Simulation summary

(010)-oriented CdZn2S3 surface (space group Cc) by DFT (r2SCAN) → surface energy per unit area 0.50 J/m^2
(001)-oriented ZrNbGa surface (space group I4/mmm) by DFT (r2SCAN) → surface energy per unit area 1.62 J/m^2